1. β-Si3N4(0001) surface terminated with 6.0 OH nm⁻² and 6.0 NH nm⁻², reaction N-H* + Mo(NMe2)4 → N-Mo(NMe2)3* + HNMe2 (Mo(NMe2)4 = tetrakis(dimethylamido)molybdenum), 1.50 nm² surface unit cell: r2SCAN+rVV10 (remark: an unconfirmed saddle; its electronic state is in doubt; the slab has a lower form) Bader charge of the reacting H atom at the transition state 0.39 e, Bader charge of the reacting Mo atom at the transition state 1.83 e
2. OH-terminated amorphous HfO2 (6.7 OH nm⁻²), reaction O-H* + HfCl4 → O-HfCl3* + HCl at a full inhibitor layer of butylamine (bound by BuNH2 + OH* → C4H10N* + H2O; 4.2 per nm²), less one molecule per cell,, 1.19 nm² surface unit cell: r2SCAN+rVV10 (remark: an unconfirmed saddle; one patch of a glass that a learned potential made) Bader charge of the reacting H atom at the transition state 0.36 e, Bader charge of the reacting Hf atom at the transition state 2.54 e, Bader charge of the reacting Cl atom at the transition state -0.34 e